Computed values

With hybrid DFT (HSE06), we obtain for the (010) surface plane of barium indium arsenide (Ba3In2As4) (C2/m) (8.8 Å film) an electron affinity (EA) of 3.1 eV.

With DFT (r2SCAN), we obtain for neutral Pd on the Ga site (site 1 of 3) in intermetallic Ba2PdAu3Ga4 (P-4m2) (30-atom cell, from the pure elements) a formation enthalpy of 0.2 eV.